HSE06 run on ZnAu8Hf2 in Immm, orthorhombic finished: mean density of states in a window of roughly ±0.4 eV centred on E_F = 0.252 states/eV per atom
GGA-PBEsol run on Al2Pd2Ti3 in R-3m, rhombohedral, neutral antisite palladium on the titanium sublattice (next to 6 Al, 4 Pd and 4 Ti), 28-atom host supercell finished: mean density of states in a window of roughly ±0.4 eV centred on E_F = 0.885 states/eV per atom, DOS spin polarization near E_F = 4.53 %, M_tot per cell = 4.201 Bohr magnetons, largest atomic spin magnetic moment = 0.854 Bohr magnetons
optB88-vdW run on Al2NiCoIr2Hf2 in P-4m2, tetragonal finished: mean density of states in a window of roughly ±0.4 eV centred on E_F = 0.525 states/eV per atom, DOS spin polarization near E_F = 9.44 %, largest atomic spin magnetic moment = 1.006 Bohr magnetons
r2SCAN+D3(BJ) run on Zn7Pt4Ba3 in P-1, triclinic, neutral native zinc interstitial, 28-atom host supercell finished: mean density of states in a window of roughly ±0.4 eV centred on E_F = 0.406 states/eV per atom
HSE06 run on ZnAg2BaF8 in P-1, triclinic, neutral silver-site vacancy, 36-atom host supercell finished: mean density of states in a window of roughly ±0.4 eV centred on E_F = 0.307 states/eV per atom
LDA run on Ca2Ir4InGe3 in P-4m2, As substituting for Ge (4-fold site), 6.67% As finished: mean density of states in a window of roughly ±0.4 eV centred on E_F = 0.417 states/eV per atom
rev-vdW-DF2 run on WTaS3Se in Cm, monoclinic, antimony dopant on a tantalum site, x_Sb = 25% finished: mean density of states in a window of roughly ±0.4 eV centred on E_F = 0.293 states/eV per atom
LDA run on NbW3Mo2 in P4/mmm, Hf substituting for W (next to 8 W), 1 in 12 finished: mean density of states in a window of roughly ±0.4 eV centred on E_F = 0.476 states/eV per atom
r2SCAN+rVV10 run on Ga2Cu2NiPdZr2 in P-4m2, tetragonal, neutral zirconium-site vacancy, 32-atom host supercell finished: mean density of states in a window of roughly ±0.4 eV centred on E_F = 0.453 states/eV per atom
r2SCAN+D3(BJ) run on TaS2 in R-3m finished: mean density of states in a window of roughly ±0.4 eV centred on E_F = 0.447 states/eV per atom
HSE06 run on Ni6MgGe6 in P6/mmm, hexagonal finished: mean density of states in a window of roughly ±0.4 eV centred on E_F = 0.328 states/eV per atom
r2SCAN+SOC run on Hf5Se7Te3 in P3m1, trigonal finished: mean density of states in a window of roughly ±0.4 eV centred on E_F = 0.197 states/eV per atom
GGA-PBEsol run on CuPdSr2As2 in P-6m2, hexagonal, neutral antisite palladium on the copper sublattice, 24-atom host supercell (remark: doubtful) finished: mean density of states in a window of roughly ±0.4 eV centred on E_F = 0.392 states/eV per atom
r2SCAN+rVV10 run on BaCa3Pd in Pm-3m finished: mean density of states in a window of roughly ±0.4 eV centred on E_F = 0.842 states/eV per atom
vdW-DF3-opt1 run on CaNiCuSi2 in I-4m2, neutral Cu vacancy, 25-atom cell finished: mean density of states in a window of roughly ±0.4 eV centred on E_F = 0.499 states/eV per atom
GGA-PBEsol run on Pd8Pt in I4/mmm, tetragonal, neutral oxygen at an interstitial site, 27-atom host supercell finished: mean density of states in a window of roughly ±0.4 eV centred on E_F = 1.493 states/eV per atom